rhombohedral NaTa(BO₃)₂ [R3̄, no. 148], temperature: 300 / DFT (PBEsol) / lattice thermal conductivity along the most conductive direction at room temperature from the Boltzmann transport equation with PBEsol 6.91 W/m·K / directionally averaged isotopically pure lattice thermal conductivity κ_lat at room temperature from the Boltzmann transport equation with the PBEsol functional 5.21 W/m·K / 4ph share of the total scattering rate of heat-carrying phonons in a PBEsol phonon BTE calculation at room temperature 13 % / MFP above which phonons contribute half of κ_L at room temperature from the Boltzmann transport equation with PBEsol 23.1 nm
orthorhombic SrNb₂S₄ [Imm2, no. 44], temperature: 300 / DFT (PBEsol) / lattice thermal conductivity along the most conductive direction at room temperature from the Boltzmann transport equation with PBEsol 14.05 W/m·K / PBEsol lattice thermal conductivity along the least conductive direction at room temperature 5.64 W/m·K / κ_L,max/κ_L,min (PBEsol, 300 K) 2.5 / directionally averaged isotopically pure lattice thermal conductivity κ_lat at room temperature from the Boltzmann transport equation with the PBEsol functional 10.09 W/m·K / mean relative phonon linewidth at room temperature (BTE, PBEsol) 0.7 % / MFP above which phonons contribute half of κ_L at room temperature from the Boltzmann transport equation with PBEsol 45.6 nm
BiTaO4 [P2/c], temperature: 300 / DFT (PBEsol) / lattice thermal conductivity along the most conductive direction at room temperature from the Boltzmann transport equation with PBEsol 3.16 W/m·K / smallest eigenvalue of κ_lat (PBEsol, phonon BTE, T = 300 K) 1.89 W/m·K / ratio of highest to lowest directional lattice thermal conductivity at room temperature from the Boltzmann transport equation with PBEsol 1.67 / directionally averaged isotopically pure lattice thermal conductivity κ_lat at room temperature from the Boltzmann transport equation with the PBEsol functional 2.52 W/m·K / average relative phonon linewidth at room temperature (PBEsol) 3.9 % / MFP above which phonons contribute half of κ_L at room temperature from the Boltzmann transport equation with PBEsol 5.8 nm
BeAuScS3 [P-3m1], temperature: 300 / DFT (PBEsol) / lattice thermal conductivity along the most conductive direction at room temperature from the Boltzmann transport equation with PBEsol 9.11 W/m·K / PBEsol lattice thermal conductivity along the least conductive direction at room temperature 2.81 W/m·K / κ_L,max/κ_L,min (PBEsol, 300 K) 3.2 / directionally averaged isotopically pure lattice thermal conductivity κ_lat at room temperature from the Boltzmann transport equation with the PBEsol functional 7.07 W/m·K / mean relative phonon linewidth at room temperature (BTE, PBEsol) 2.3 % / relative contribution of phonon coherences to the lattice thermal conductivity at room temperature (BTE, PBEsol) 2 %